Calculated properties

## PdScGe (space group P31m, no. 157), As incorporated on the Ge sublattice (next to 6 Pd and 3 Sc), 1 in 9
PET-MAD-S 1.6 (machine-learned potential) results
substitution energy E_sub: -0.41 eV